Simulation summary

compound  space group  case  method  remark  fault energy per unit area [mJ/m²]
SiC  P63mc, No. 186  (3,1) single Shockley-type stacking fault on (0001), 4H polytype, Zhdanov notation read towards the Si face, 2% biaxial compressive strain in the plane  HSE06 on r²SCAN geometries  not checked against measurements  15.6